DFT results

formula	space group	system	theory	remark	me* [m0]	experiment
BrFeN₃O₃	P6₃mc	-	EV93	doubtful	7.75	-
AsBiLa₂O₄Te₂	Amm2	-	DFT (r2SCAN)	-	0.18	-
C₈H₈Br₄	P2₁/c	-	HSE06+D3	doubtful	2.16	-
chalcopyrite P₂SiZn	-	-0.8% biaxial strain in the (001) plane	mBJ	doubtful	0.36	unstrained P2SiZn (I-42d): electron mass = 0.11 m_e (300 K, Hall effect)
C15H7Cl2N4O2	P21/c	at 0.5 GPa	HSE06+D3(BJ)	doubtful: the cell isn't fully relaxed	1.29	-
InSbTeZn	R3m	-	DFT (LDA)	doubtful: the gap is so narrow that the bands may be inverted	0.03	-
C6H11F6N2P	P21/c	-	DFT (LDA)	-	3.62	-
AgAu₂FrK₂P₂	C2/m	-	DFT (r2SCAN)	doubtful	0.27	-